DFT results

With PBEsol on HSE06 geometries, we obtain for Au on Mg's site in MgO in Fm-3m (charge +2, spin 1/2, about D4h symmetry, nucleus: Au with 6 O at 2.02 to 2.21 Å, part of the defect and with the most spin) (remark: transition-metal guests' couplings missed their lab check; the orbital term is left out, and may be large) an A_iso(¹⁹⁷Au) of -30.4 MHz and a ¹⁹⁷Au hyperfine anisotropy parameter (A_∥ − a_iso)/2 of 17.0 MHz.